Calculations on the initial uptake of diethylzinc after the inhibitor (dimethylamino)trimethylsilane (100 Pa; a full layer wherever it stays) on clean Mo(110) compared with amorphous SiO$_2$ with an OH density of 4.1 nm⁻² (precursor at 10 Pa) with transition-state theory on optB88-vdW//r2SCAN+rVV10 (no better than guessing on published processes) (remark: r2SCAN+rVV10 missed its lab check on sticking probabilities; first steps on ideal surfaces, not a film's selectivity; one patch of a glass that a learned potential made; the slab has a lower form; this approach missed its lab check on selectivity; uptake on Mo(110) may be too high; uptake on SiO2 may be too high) yield a log10 of the uptake rate on Mo(110) over that on SiO2 (150 °C) of 11.4 and a log10 of the uptake rate on Mo(110) over that on SiO2 (250 °C) of 10.2.